Calculated properties

We ran one-shot HSE06 on r2SCAN+rVV10 orbitals and geometries on a free-standing (101) film of 6 cation layers cut from tetragonal (P42/nmc) Hf0.5Zr0.5O2 (indexed on a 3.6 × 3.6 × 5.2 Å cell, Hf and Zr in alternate planes, with 2 H2O taken up on each face, doped with 1 Si for Hf per 45 Å² cell, dopants in the middle layers) (remark: not checked against measurements) and found that its reaction energy for Si doping from alpha-cristobalite, expelling monoclinic-phase HfO2 is 1.133 eV per Si.